Simulation summary

PtCu6 (R-3m), neutral Cu vacancy (site 1 of 3), 28-atom cell; r²SCAN; mean density of states in a window of roughly ±0.4 eV centred on EF 0.307 states/eV per atom
CaZnSn (P63mc), Sb substituting for Sn, 1 in 8; GGA-PBEsol; mean density of states in a window of roughly ±0.4 eV centred on EF 0.240 states/eV per atom
Al8Ca3Ba (P3m1); HSEsol; mean density of states in a window of roughly ±0.4 eV centred on EF 0.412 states/eV per atom
Cu3AsS4 (Pmn21), gold-on-arsenic substitution, 1 in 4; GGA-PBEsol; mean density of states in a window of roughly ±0.4 eV centred on EF 0.397 states/eV per atom
Ni3Pd4Co7 (P3m1), zinc-on-cobalt substitution (site 1 of 7), 3.57% Zn; r²SCAN; mean density of states in a window of roughly ±0.4 eV centred on EF 0.908 states/eV per atom; spin polarization near EF -61.38 %; total spin moment per cell 63.44 μ_B; highest spin magnetic moment among all atomic sites 2.070 μ_B
Al6Cu2CoRh (P3m1); OFR2; mean density of states in a window of roughly ±0.4 eV centred on EF 0.350 states/eV per atom
NbPt9Zn2 (P4/mmm); GGA-PBEsol; mean density of states in a window of roughly ±0.4 eV centred on EF 0.597 states/eV per atom
CoIr2Ru (I-4m2), neutral ruthenium monovacancy, 32-atom cell; r²SCAN; mean density of states in a window of roughly ±0.4 eV centred on EF 1.021 states/eV per atom; spin polarization near EF -7.89 %; total spin moment per cell 19.08 μ_B; highest spin magnetic moment among all atomic sites 1.920 μ_B
Zn2AgLa (Fm-3m), neutral zinc monovacancy, 32-atom cell; AM05; mean density of states in a window of roughly ±0.4 eV centred on EF 0.538 states/eV per atom
AlHgNb4C2 (Amm2); r²SCAN; mean density of states in a window of roughly ±0.4 eV centred on EF 0.403 states/eV per atom
HfCoPdIn (F-43m), Cu substituting for Pd, 1 in 8; r²SCAN; mean density of states in a window of roughly ±0.4 eV centred on EF 0.349 states/eV per atom; total spin moment per cell 13.44 μ_B; highest spin magnetic moment among all atomic sites 1.670 μ_B
PdYAs (P4/nmm), phosphorus-on-arsenic substitution, 1 in 8; r²SCAN; mean density of states in a window of roughly ±0.4 eV centred on EF 0.103 states/eV per atom
Ga4PdIr3Y2 (P-4m2), neutral palladium-on-iridium antisite defect (4-fold site), 30-atom cell; r²SCAN; mean density of states in a window of roughly ±0.4 eV centred on EF 0.546 states/eV per atom
Ta2IrAl3 (P63/mmc); GGA-PBEsol; mean density of states in a window of roughly ±0.4 eV centred on EF 0.517 states/eV per atom
V3HfO8 (Pmmm), bismuth-on-vanadium substitution (site 1 of 3), 1 in 9; r²SCAN; mean density of states in a window of roughly ±0.4 eV centred on EF 0.279 states/eV per atom; spin polarization near EF 97.15 %; total spin moment per cell 7 μ_B; highest spin magnetic moment among all atomic sites 1.071 μ_B
BiSnAu (P3m1), antimony-on-tin substitution, 1 in 9; rMS-RPBEl; mean density of states in a window of roughly ±0.4 eV centred on EF 0.500 states/eV per atom
InPd9Mg2 (P4/mmm); GGA-PBEsol; mean density of states in a window of roughly ±0.4 eV centred on EF 0.835 states/eV per atom
antiperovskite InSc3N (Pm-3m); OFR2; mean density of states in a window of roughly ±0.4 eV centred on EF 0.470 states/eV per atom
LiPtSr2 (Cm); r²SCAN; mean density of states in a window of roughly ±0.4 eV centred on EF 0.566 states/eV per atom
AlZr6Mg (P4/mmm), indium-on-magnesium substitution, 1 in 4; BLYP; mean density of states in a window of roughly ±0.4 eV centred on EF 0.965 states/eV per atom
Ti6CuGa2 (P-62m), neutral Ti vacancy (12-fold site), 27-atom cell; HSE06; mean density of states in a window of roughly ±0.4 eV centred on EF 0.753 states/eV per atom
Al9Pd2Ba (P6/mmm), platinum-on-palladium substitution, 1 in 4; GGA-PBEsol; mean density of states in a window of roughly ±0.4 eV centred on EF 0.366 states/eV per atom
PdCo8 (I4/mmm), nickel-on-cobalt substitution (next to 10 Co and 2 Pd), 1 in 24; GGA-PBEsol; mean density of states in a window of roughly ±0.4 eV centred on EF 1.082 states/eV per atom; spin polarization near EF -62.19 %; total spin moment per cell 39.49 μ_B; highest spin magnetic moment among all atomic sites 1.731 μ_B
Al4Au3La2Si2 (Cmmm), neutral lanthanum self-interstitial, 33-atom cell; OFR2; mean density of states in a window of roughly ±0.4 eV centred on EF 0.327 states/eV per atom